According to r²SCAN, Ca₂Cu₄ZnGe₃ (space group P4̄m2) has a DOS at E_F of 0.39 per eV per atom.
At the r²SCAN+rVV10 level, K₄Np₃PuS₈ (space group R3̄m) shows a m(Np) of 3.65 μ_B and a m(Pu) of 4.80 μ_B.
At the r²SCAN+rVV10 level, CsMgI3 (space group P63/mmc) shows a 11 component of the elastic stiffness tensor in Voigt notation of 30.4 GPa, a 12 component of the elastic stiffness tensor in Voigt notation of 9.9 GPa, a 13 component of the elastic stiffness tensor in Voigt notation of 5.2 GPa, a 33 component of the elastic stiffness tensor in Voigt notation of 36.3 GPa and a 44 component of the elastic stiffness tensor in Voigt notation of 0.8 GPa.
At the r²SCAN level, HfCoGa (space group P6̄2m) shows a formation energy per atom of -0.51 eV per atom.
According to r²SCAN, Na₂Sn(C₂O₄)₂ (space group C2/c) has an average Bader charge of Na of 0.90 e, an average Bader charge of Sn of 1.50 e, an average Bader charge of C of 1.75 e and an average Bader charge of O of -1.29 e.
At the r²SCAN level, Cs₅Hg₁₉ (space group I4/m) shows an interband contribution to ε_2 at 0.5 eV of 37, an interband contribution to ε_2 at 0.75 eV of 16, an interband contribution to ε_2 at 1 eV of 8.7, an interband contribution to ε_2 at 1.25 eV of 9.8, an interband contribution to ε_2 at 1.5 eV of 12 and an interband contribution to ε_2 at 2 eV of 10.
At the r²SCAN level, VRh₆Pd (space group P4/mmm) shows an interband contribution to ε_2 at 3 eV of 18 and an interband contribution to ε_2 at 5 eV of 4.5.
According to r²SCAN, Ta₅W₄Ir (space group P4/mmm) has a n(Ta 5d) per atom summed over filled states of 4.0, an occupied Ta 5d band center relative to the Fermi level of -2.56 eV, a n(W 5d) per atom summed over filled states of 5.0, an occupied W 5d band center relative to the Fermi level of -2.20 eV, a n(Ir 5d) per atom summed over filled states of 7.9 and an occupied Ir 5d band center relative to the Fermi level of -3.89 eV.